With ωB97M-V//ωB97X-D3(BJ), we obtain for the dissociation of InCl₂(OSiH₃)⁺ into InCl₂⁺ and SiH₃O in the gas phase (remark: not checked against measurements; the ion is at best metastable) a dissociation energy at 0 K of 1.70 eV. With ωB97M-V//ωB97X-D3(BJ), we obtain for the gas-phase dissociative ionization e⁻ + W(CF3)F5 → WF5⁺ + CF3 + 2 e⁻ (remark: not checked against measurements) a minimum energy thermochemically required for the reaction at 0 K of 10.88 eV. Calculations on gaseous FeI2(CO)3 (name: tricarbonyldiiodoiron) with ωB97X-D3(BJ) (remark: a ground state's spin is unsure) yield a q_Hirshfeld(Fe) of 0.04 e, a Hirshfeld charge q(I) per atom of -0.17 e, a least positive Hirshfeld partial charge among the CO ligands of 0.08 e, a max. signed Hirshfeld charge on one CO ligand of 0.15 e, an integrated spin density on the Fe atom (Hirshfeld partitioning) of 1.89 and a Hirshfeld Nα − Nβ for each I atom of 0.06. Calculations on the gas-phase dissociation MoO2F → MoO2 + F with B2GP-PLYP-D3(BJ)//ωB97X-D3(BJ) (remark: not checked against measurements) yield a BDE at 0 K of 5.88 eV. Calculations on the bond scission of adsorbed SiCl₃N(CH₃)₂ that gives N(CH₃)₂* and SiCl₃* on Si-terminated C54-type TiSi₂(111) with rev-vdW-DF2 (remark: this method missed its lab check; only an estimate, as no saddle converged) yield an activation barrier relative to the adsorbed reactant of 1.24 eV and a TS energy vs. gas-phase reactant of 0.58 eV. Calculations on Rh(EtCp)(chd) adsorbed on Rh(111) (chd: 1,3-cyclohexadiene) with RPBE//rev-vdW-DF2 (remark: the same calculation in rev-vdW-DF2 missed its lab check) yield an adsorbate binding energy (negative = attractive) of 0.54 eV and an E_form (ref. Rh(s), CH₄(g), H₂(g)) of 16.00 eV. Calculations on the reaction Si-N + HF → Si-F + H-N of one molecule with one Si-N bond in a-SiCN:H with 39 at.% H (modeled as Si₃₆N₂₂C₂₈H₅₄) (for cleavage of one typical 1.72 Å bond between the attacked Si center with 3 N and 1 C ligands and a leaving N shared by 1 H and 2 Si at 118 and 128 degrees to that bond) with rev-vdW-DF2 on r²SCAN+rVV10 geometries (remark: barely checked against measurements; the glass is a bond-switching model; other bonds change too; probably about 0.2 eV too low, to judge by coupled cluster on molecules; the highest of 3 saddles; a higher saddle may lie on the way) yield a transition state energy ETS (referenced to the free gas and pristine glass) of 0.64 eV and an ETS − E(lowest state of the molecule beside the bond) of 0.96 eV. With r²SCAN, we obtain for interstitial O (Oᵢ) diffusion in Ti₂N in P4₂/mnm (at the highest saddle for diffusion in three dimensions, O next to 6 Ti, host N displaced off the lattice sites) a Bader charge on O of -1.41 e and a QTAIM atomic basin volume of O of 10.2 Å³.